First-principles data

a Si dangling bond (backed by two Si and one Ge) with added SH near the interface of SiO2 on Si0.5Ge0.5(001) strained to Si (0.8 Å into the Si0.5Ge0.5 from interface 2) was studied in HISS (remark: one site in one model; the site was built around H, so may be tight; a lower structure may be missing; its depth differs with its charge; not checked against measurements), where its passivation reaction energy (negative if exothermic) exchanging atoms with orthorhombic S8 and H2 molecules (Fermi level at mid-gap of Si0.5Ge0.5) equals -1.18 eV and its passivation ΔE (exothermic negative) for reaction with H2S giving off 1/2 H2, Fermi level at gap center of Si0.5Ge0.5 equals -0.68 eV.
an As dangling bond (backed by two Ga and one Al) with added SH near the interface of Al2O3 on As-terminated GaAs(001) (1.0 Å into the GaAs from interface 2, the lower As-terminated (001) face of GaAs against Al2O3) was studied in r2SCAN (remark: one site in one model; the site was built around H, so may be tight; a lower structure may be missing; the passivant also bonds to other atoms; not checked against measurements), where its passivation reaction energy (negative if exothermic) exchanging atoms with orthorhombic S8 and H2 molecules (Fermi level at mid-gap of GaAs) equals 0.02 eV and its passivation ΔE (exothermic negative) for reaction with H2S giving off 1/2 H2, Fermi level at gap center of GaAs equals 0.30 eV.